Calculated properties

r2SCAN0 gives orthorhombic Cd2 Cu1 F5 (space group Cmcm) a formation enthalpy of -2.10 eV per atom.
DFT (r2SCAN) predicts that Y2ZrO5 (space group C2/c) has a formation enthalpy of -3.77 eV per atom.
r2SCAN+rVV10 gives orthorhombic Ni2 Sn1 Y2 (space group Immm) a formation enthalpy of -0.60 eV per atom.
DFT (r2SCAN) gives monoclinic F1 O4 Sb3 (space group Pc) (treated as non-magnetic) a formation enthalpy of -1.58 eV per atom.
DFT (r2SCAN) predicts that Cs5K4Au (space group I4/mmm) has a formation enthalpy of -0.08 eV per atom.
DFT (r2SCAN) predicts that orthorhombic Au4 Ca3 La3 (space group Amm2) has a formation enthalpy of -0.73 eV per atom.
DFT (r2SCAN) gives Co2Pd (space group Pnma) a formation enthalpy of 0.05 eV per atom.
DFT (r2SCAN) gives orthorhombic Rh3 Si2 Sr1 (space group Imma) a formation enthalpy of -0.95 eV per atom.
DFT (r2SCAN) gives orthorhombic Ag2 Cd1 Ge1 O4 (space group Pmn21) a formation enthalpy of -1.04 eV per atom.
DFT (r2SCAN) predicts that tetragonal Fe2 La1 P2 (space group I4/mmm) has a formation enthalpy of -0.92 eV per atom.
r2SCAN+rVV10 predicts that Dy3Pd2In3 (space group P-62m) has a formation enthalpy of -0.84 eV per atom.
DFT (r2SCAN) gives monoclinic Ca1 Ge4 O9 (space group C2) a formation enthalpy of -2.06 eV per atom.
r2SCAN+rVV10 predicts that tetragonal Ba5 O2 Sb2 (space group P4/mmm) has a formation enthalpy of -2.00 eV per atom.
DFT (r2SCAN) gives monoclinic Cd2 Hg1 O3 (space group C2/m) a formation enthalpy of -0.98 eV per atom.
DFT (r2SCAN) gives monoclinic Co1 Fe1 Si1 (space group C2/m) a formation enthalpy of -0.31 eV per atom.
r2SCAN+rVV10 predicts that La5GaTe4 (space group I4/m) has a formation enthalpy of -1.64 eV per atom.
DFT (r2SCAN) gives Ni8Rh3 (space group C2/m) a formation enthalpy of 0.02 eV per atom.
DFT (r2SCAN) predicts that KGdS2 (space group R-3m) has a formation enthalpy of -2.15 eV per atom.
DFT (LDA) gives tetragonal As1 Co1 Na1 (space group P4/nmm) a formation enthalpy of -0.39 eV per atom.
DFT (r2SCAN) predicts that NiBe2 (space group Fddd) has a formation enthalpy of -0.33 eV per atom.
DFT (r2SCAN) predicts that half-Heusler HoPtSb has a formation enthalpy of -1.38 eV per atom.
r2SCAN+rVV10 gives Ti3Zn2O (space group P4132) a formation enthalpy of -1.18 eV per atom.
DFT (r2SCAN) predicts that hexagonal Al1 C1 Hf1 Ta1 (space group P-6m2) has a formation enthalpy of -0.69 eV per atom.
DFT (r2SCAN) predicts that triclinic Au4 Na1 Sr2 (space group P-1) has a formation enthalpy of -0.63 eV per atom.